Simulation summary

We ran rev-vdW-DF2 on SnPbO2 (Cm) and found that its mean bond length between the Pb site and its 2 nearest neighbours is 2.310 Å.